Simulation summary

CaSiP₂ (space group No. 122) | r2SCAN+rVV10 | formation energy -0.8 eV per atom
Sr₉Sn₃N₂ (space group No. 164) | r²SCAN | formation energy -0.8 eV per atom